{"formula": "amorphous InGaZnO4 of low density (4.75 g/cm³)", "case": "O atom (bonded to 2 In and 2 Zn; 3.79 Å from the defect) at an O vacancy holding two H (charge +2; as one H on metal and a hydroxyl; the missing O was bonded to 2 In, 1 Ga and 1 Zn; nearest metals Zn at 2.0 Å, Ga at 2.1 Å, In at 2.6 Å, In at 2.7 Å and Ga at 3.3 Å)", "xc": "HSE06 on r2SCAN geometries", "remark": "such values missed their lab check; a learned potential made the glass", "¹⁷O quadrupole coupling constant (C_Q) [MHz]": 2.79}